When BiSb [Imm2] is calculated with r2SCAN+rVV10, the average volume of bismuth atoms by Bader partitioning is 31.9 Å3 and the average volume of antimony atoms by Bader partitioning is 34.2 Å3.
We ran DFT-r2SCAN on HfRhPdZn [I-4m2, tetragonal] and found that its formation enthalpy is -0.79 eV per atom.